Calculated properties

- α-aluminum(III) oxide (R-3c), cadmium substituting for aluminum (CdAl), charge +1, spin 1, about C3 symmetry, nucleus: Al with 6 O at 1.85 to 1.98 Å, 1.88 Å from the atom with the most spin, mean of 3 alike: r2SCAN on HSE06 geometries ²⁷Al nuclear quadrupole coupling constant (NQCC) 1.71 MHz, local spin population from Voronoi analysis -0.001 electrons
- gaseous GeMeF3, name: trifluoro(methyl)germane: binary-encounter-Bethe (BEB) theory on G0W0 levels//ωB97X-D3(BJ) (remark: not checked against measurements) electron-impact total ionization cross section (TICS) at 15 eV 0.0737 Å², electron-impact total ionization cross section (TICS) at 20 eV 1.48 Å², electron-impact total ionization cross section (TICS) at 30 eV 4.36 Å², electron-impact total ionization cross section (TICS) at 50 eV 7.30 Å², electron-impact total ionization cross section (TICS) at 70 eV 8.41 Å², electron-impact total ionization cross section (TICS) at 100 eV 8.78 Å²
- the reaction CH3CH(CH3)OH* → CH3CH(CH3)O* + H* on Mo(110) precovered with 10.7 O per nm², 1.12 nm² cell: rev-vdW-DF2 (remark: the layer has a lower arrangement that the search missed) r(O···H) of the scissile bond in the transition structure 1.30 Å, TS imaginary mode frequency with a frozen slab (absolute value) 1481 1/cm, net Bader charge of the adsorbate at the transition state -0.30 e, zero-point vibrational energy correction to the forward reaction barrier -0.20 eV
- wurtzite aluminium nitride (P6_3mc), magnesium-vacancy pair (MgAl–VAl), total spin moment of 2 μB in the 0 charge state and 3 μB in the -1 charge state: DFT-r2SCAN (remark: the spin is unsure; may be a broken-symmetry spin state; this method missed its lab check) charge-state transition level (1-/0) referenced to the VBM 0.84 eV, charge-state transition level (1-/0) under the CBM 4.06 eV
- a-GaZnO (Ga:Zn = 2:1), Ga atom (with a share of the trapped electrons; neighbours O at 1.91, 1.93 and 1.94 Å; nearest metal Ga at 2.65 Å; 1.49 Å from the defect) at an O vacancy (charge 0; the missing O was bonded to 2 Ga and 1 Zn; nearest metals Ga at 1.4 Å, Ga at 1.5 Å, Zn at 2.1 Å, Zn at 3.1 Å and Ga at 3.1 Å): DFT-r2SCAN (remark: a learned potential made the glass) additional s electron count in the atom's sphere compared with its defect-free value 0.08
- layer of atomic F on the Si/Ti-terminated C54-TiSi2(131) surface, axes a < b < c, 5.4 F atoms/nm²: RPBE on rescaled rev-vdW-DF2 geometries (remark: the same calculation in rev-vdW-DF2 missed its lab check on pure metals) layer adsorption energy per F atom, referenced to HF(g) minus ½ H2(g), exothermic negative -1.29 eV
- monoclinic gallium sesquioxide, sulfur-zinc pair (SO–ZnGa), global-minimum configuration found for each charge state: DFT-HSE06 (remark: not checked against measurements) ΔV_rel (q = -1, EF = EV) 13.2 Å^3, relaxation volume at charge -1, Fermi level at the bottom of the conduction band 5.8 Å^3, strain derivative of the defect formation energy, dE_f/dε, for biaxial tension in the (001) plane, q = -1, EF at the VBM -166 meV/%, strain derivative of the defect formation energy under uniaxial tension along [100], charge state -1, Fermi level at the VBM -15 meV/%
- V-substituted SiGe (F-43m, 3.12% V occupancy on the Ge site, 7.3×10²⁰ cm⁻³), neutral dopants arranged periodically in an ordered alloy, fixed undoped r2SCAN cell, without spin-orbit interaction: DFT-r2SCAN (remark: not checked against measurements) energy separation of the L valley from the lowest conduction band minimum in the undoped crystal 0.421 eV, conduction valley shift (EL − Ec)_doped − (EL − Ec)_undoped 0.007 eV
- pristine monoclinic HfO2(001), F atom (bonded to W, and to Hf of the surface; F-W 2.15 Å, F-surface Hf 2.13 Å) of intact adsorbed WF6, coverage = 0.95/nm2: HSE06 ΔSCF on r2SCAN+rVV10 geometries (remark: its lab check passed, but had no case like this; the surface is metastable, as it has a lower form; at best metastable, as a reacted form is lower; a bond of the surface opens) F 1s binding energy (referenced to the vacuum level of the adsorbate-free surface, calibrated to one measured line) 691.21 eV
- β-phase ZrF4(100), reaction Zr* + 4 F* + 3 Htfac(g) → Zr vacancy + ZrF(tfac)3(g) + 3 HF(g) (tfac = trifluoroacetylacetonate) at a top Zr atom (originally bonded to 6 F), surface unit cell of 1.54 nm²: RPBE//r2SCAN+rVV10 (remark: r2SCAN+rVV10 missed its lab check on which materials etch) energy of the overall reaction per atom removed 1.68 eV
- cubic yttrium sesquioxide (Ia-3), scandium substituting for yttrium (ScY), charge +1, spin 1/2, on the Y site with 6 O at a mean 2.28 Å, about C1 symmetry, nucleus: Y with 6 O at 2.22 to 2.34 Å, 2.34 Å from the atom with the most spin: DFT-HSE06 local spin population from Voronoi analysis -0.011 electrons, integrated s spin density inside the atomic PAW sphere -0.002 electrons, spin-up minus spin-down p occupation in the atom's PAW sphere -0.005 electrons, Nd↑ − Nd↓ in the atom's PAW sphere -0.012 electrons, f-projected spin magnetization within the atom's PAW sphere 0.001 electrons
- a single In adatom at a B step (with a triangular microfacet) of Rh(111): transition-state theory on RPBE with PBEsol's prefactor (remark: the same calculation in r2SCAN+rVV10 missed its lab check on barriers) hopping rate per path along the step edge, at its foot, at 25 °C 5.9e+07 s⁻¹, hopping rate per path along the step edge, at its foot, at 100 °C 4.7e+08 s⁻¹, hopping rate per path along the step edge, at its foot, at 250 °C 4.9e+09 s⁻¹, hopping rate per path along the step edge, at its foot, at 400 °C 1.8e+10 s⁻¹
- ScF3(100) at its sixfold site, reaction Sc* + NH3(g) → Sc(NH3)* at a top Sc atom (originally bonded to 6 F), 1.62 nm² cell: ωB97M-V//r2SCAN+rVV10 (remark: not checked against measurements; a state may be metastable) ligand uptake energy (negative = exothermic) -1.33 eV
- ZrSiO4 (I41/amd), Ga on Si's site: DD-RSH-CAM (remark: this method missed its lab check on levels) emission FWHM at room temperature for electron capture in charge state 0 0.77 eV
- Co(CO)3(NO)(ads) → Co(CO)3(ads) + NO(ads) on the Si-terminated (111) surface of CoSi2 at a CH3 precoverage of 5.4 nm⁻², 1.12 nm² surface supercell: rev-vdW-DF2 (remark: this method missed its lab check on clean surfaces' barriers; the surface itself rearranges) intrinsic activation energy of the surface step, from the adsorbed reactant 0.39 eV
- layered hexagonal (held flat) AlN with Li on 4.17% of the cation sites and Hf on 8.33% of the cation sites, stress-free, one quasi-random Al42Hf4Li2N48 cell: r2SCAN+rVV10 cell volume divided by the number of cation sites 20.21 Å^3, c/a axial ratio 1.255
- TS for gas-phase activation of GeH4 by CuCl via oxidative addition to form CuH(GeH3)Cl, reaction in the triplet state: ωB97X-D3(BJ) modulus of the imaginary frequency ω‡ 1030 1/cm, Hirshfeld partial charge summed over the first reactant's atoms 0.08 e, net spin population (α − β) on the first reactant moiety 1.26
- amorphous phase of In-Ga-Zn-O with 2:3:1 cation stoichiometry, In atom (bonded to 5 O; 3.27 Å from the defect) at an O vacancy holding two H (charge +2; as one H on metal and a hydroxyl; the missing O was bonded to 2 In and 1 Ga; nearest metals Ga at 1.8 Å, In at 2.1 Å, In at 2.5 Å, Ga at 2.9 Å and Zn at 3.1 Å): DFT-r2SCAN (remark: such values missed their lab check, which had only other elements; a learned potential made the glass) ¹¹⁵In NMR quadrupolar coupling parameter C_Q 283 MHz, asymmetry parameter η of the electric field gradient tensor 0.25
- hexagonal lanthanum sesquioxide (P-3m1), nitrogen-zirconium pair (NO–ZrLa), charge +1, spin 1/2, on the O site with 6 La at a mean 2.73 Å, about C1 symmetry, nucleus: La with 6 O at 2.36 to 2.81 Å and 1 N at 2.64 Å, 2.64 Å from the atom with the most spin: r2SCAN on HSE06 geometries (remark: this charge is never the stable one) local spin population from Voronoi analysis 0.039 electrons
- H3O⁺-mediated Hf–O bond hydrolysis in Hf(OH)3–OHf(OH)3 (HfO2 cluster model) in aqueous solution, 2 additional explicit water molecules, 1 M etchant, hydrolysis: LC-ωPBE-D3(BJ)/SMD//B3LYP-D4 (remark: this method missed its lab check; the metal has fewer neighbors than in many solids, so may react far more easily than its film; the metal may hold too few waters; ωB97M-V's barriers on metals are below measured ones; forms with a further bridge, which can be much lower, were left out) activation free energy at 25 °C (largest rise from the reactants or any earlier minimum) 55.4 kJ mol⁻¹, log10 of the pseudo-first-order Eyring rate constant per bond in s⁻¹ at 25 °C and 1 mol/L etchant 3.1
- layered hexagonal GaN alloyed with Sr and Hf (12.5% and 12.5% of the cation sublattice, respectively), flat layers imposed, unstressed, disorder represented by a single Ga36Sr6Hf6N48 quasirandom cell: HSE06 on r2SCAN+rVV10 geometries (remark: not checked against measurements) total energy difference with respect to the wurtzite phase 331.8 meV per formula unit
- a free-standing (001) film of 6 cation layers cut from polar orthorhombic (Pca21) ZrO2, polar axis c, 1×2 cell, with 2 × (OH⁻ added on the positive face and H⁺ added on the negative face), doped with 2 Sm for Zr and 1 O vacancy per 53 Å² cell, dopants in the outermost cation layer at the polarization's positive face: r2SCAN on r2SCAN+rVV10 geometries (remark: not checked against measurements; includes a lasting rearrangement of the host) energy of solution of Sm from cubic bixbyite Sm2O3, releasing monoclinic ZrO2 -0.442 eV per Sm
- gaseous P2H4, name: diphosphane: G0W0@ωB97X-D3(BJ)//ωB97X-D3(BJ) (remark: not checked against measurements) IE of occupied level 6, numbered from the top with degenerate levels merged 21.7 eV
- Ge–O bond cleavage in Ge(OH)-OGeOH (a cluster model of GeO) by F⁻ in aqueous solution, 1 M etchant, 3 more waters treated explicitly, associative channel: LC-ωPBE-D3(BJ)/SMD//B3LYP-D4 (remark: this method missed its lab check; counts from a minimum that may not be reached) ΔG‡ at 25 °C (maximum rise in G from the reactants or any prior on- or off-path minimum) 64.5 kJ mol⁻¹, log10 of the pseudo-first-order Eyring rate constant per bond in s⁻¹ at 25 °C and 1 mol/L etchant 1.5